{"formula": "V6RhAu", "sg": "Pm-3", "xc": "DFT-r2SCAN", "average QTAIM charge of V [e]": 0.67, "average QTAIM charge of Rh [e]": -1.99, "average QTAIM charge of Au [e]": -2.06}
{"formula": "PdTeSe", "sg": "Pmn2_1", "xc": "DFT-r2SCAN", "average QTAIM charge of Pd [e]": 0.02, "average QTAIM charge of Te [e]": 0.31, "average QTAIM charge of Se [e]": -0.33}
{"formula": "WNi14Al", "sg": "P4/mmm", "xc": "DFT-r2SCAN", "average QTAIM charge of W [e]": 0.81, "average QTAIM charge of Ni [e]": -0.21, "average QTAIM charge of Al [e]": 2.10}
{"formula": "BaV2Cl6", "sg": "P-31m", "xc": "r2SCAN+U+rVV10", "average QTAIM charge of Ba [e]": 1.65, "average QTAIM charge of V [e]": 1.45, "average QTAIM charge of Cl [e]": -0.76}
{"formula": "MgHfPd", "sg": "P4/nmm", "xc": "DFT-r2SCAN", "average QTAIM charge of Mg [e]": 1.43, "average QTAIM charge of Pd [e]": -2.23}
{"formula": "YGaBr", "sg": "P-3m1", "xc": "r2SCAN+rVV10", "average QTAIM charge of Y [e]": 1.76, "average QTAIM charge of Ga [e]": -0.99, "average QTAIM charge of Br [e]": -0.77}
{"formula": "ordered Rb0.25Li0.75NO3", "sg": "R32", "xc": "DFT-r2SCAN", "average QTAIM charge of Rb [e]": 0.89, "average QTAIM charge of Li [e]": 0.93, "average QTAIM charge of N [e]": 0.90, "average QTAIM charge of O [e]": -0.61}
{"formula": "BaMgSn2", "sg": "Pnma", "xc": "DFT-r2SCAN", "average QTAIM charge of Ba [e]": 1.23, "average QTAIM charge of Mg [e]": 1.42, "average QTAIM charge of Sn [e]": -1.32}
{"formula": "Y2NiF8", "sg": "C2/m", "xc": "r2SCAN+U", "average QTAIM charge of Y [e]": 2.42, "average QTAIM charge of Ni [e]": 1.52, "average QTAIM charge of F [e]": -0.80}
{"formula": "Os2Si3", "sg": "Pbcn", "xc": "DFT-r2SCAN", "average QTAIM charge of Os [e]": -1.37, "average QTAIM charge of Si [e]": 0.91}
{"formula": "Pr2Br5", "sg": "P2_1/m", "xc": "r2SCAN+rVV10", "average QTAIM charge of Pr [e]": 1.79, "average QTAIM charge of Br [e]": -0.72}
{"formula": "Pd3Bi2Sb2", "sg": "C2/m", "xc": "DFT-r2SCAN", "average QTAIM charge of Pd [e]": -0.44, "average QTAIM charge of Bi [e]": 0.36, "average QTAIM charge of Sb [e]": 0.31}
{"formula": "ScMn2GeC", "sg": "Cmcm", "xc": "DFT-r2SCAN", "average QTAIM charge of Sc [e]": 1.72, "average QTAIM charge of Mn [e]": 0.46, "average QTAIM charge of Ge [e]": -0.91, "average QTAIM charge of C [e]": -1.73}
{"formula": "Mg2TaN3", "sg": "Cmc2_1", "xc": "DFT-r2SCAN", "average QTAIM charge of Mg [e]": 1.71, "average QTAIM charge of Ta [e]": 2.46, "average QTAIM charge of N [e]": -1.96}
{"formula": "tremolite (Ca2Mg5Si8O22(OH)2)", "xc": "DFT-r2SCAN", "average QTAIM charge of Ca [e]": 1.64, "average QTAIM charge of Mg [e]": 1.77, "average QTAIM charge of H [e]": 0.57, "average QTAIM charge of Si [e]": 3.33, "average QTAIM charge of O [e]": -1.66}
{"formula": "Y3Pd4As4", "sg": "Immm", "xc": "DFT-r2SCAN", "average QTAIM charge of Y [e]": 1.76, "average QTAIM charge of Pd [e]": -0.46, "average QTAIM charge of As [e]": -0.86}